DFT results

formula & symmetry & system & theory & density of states within about 0.2 eV of the Fermi energy [states/eV per atom] \\
\hline
NbRu$_3$ & P6$_3$/mmc & (0001) surface plane, 4.3 Å film & HSE06 hybrid DFT & 0.910 \\
Y$_5$InAl$_4$ & P4/mmm & (110) surface plane, 5.1 Å film & DFT (PBEsol) & 0.726 \\